DFT results

cubic Pd₂AuSb [Fm3̄m, #225]; r²SCAN; interband ε2 (0.5 eV): 38; interband ε2 (0.75 eV): 27; interband ε2 (1 eV): 18; interband ε2 (1.25 eV): 17; interband ε2 (1.5 eV): 11; interband ε2 (2 eV): 17
Ca2CuGa3Ge4 [P-4m2]; r²SCAN; calculated band gap: 0.00 eV
monoclinic Na₃Np₂PuS₆ [C2/m, #12]; r²SCAN; magnetic moment: 1.08 μB/atom
Ni3Ir2 [R-3m]; r²SCAN; resistivity times mean free path along worst axis: 9.49 ×10⁻¹⁶ Ω m²; spin polarisation of current: 14 %
UTaN2 [Pnma]; r²SCAN; calculated band gap: 0.00 eV
Na2CdSnCl6 [R3]; r2SCAN+rVV10; calculated least direct gap: 3.44 eV; calculated band gap with spin-orbit coupling: 3.16 eV
Li4Ni5O10 [P-1]; r2SCAN+U shifted to the HSE06 gap; refractive index at 589 nm (at 26° from b): 2.57; refractive index at 589 nm (at 18° from a): 2.86; refractive index at 589 nm (at 42° from c): 3.02
orthorhombic CsUTeO₆ [Imma, #74]; r2SCAN shifted to the HSE06 gap; refractive index at long wavelengths: 1.84; electronic permittivity: 3.37; refractive index at 589 nm: 1.87; birefringence at long wavelengths: 0.039; birefringence at 589 nm: 0.041; Abbe number: 40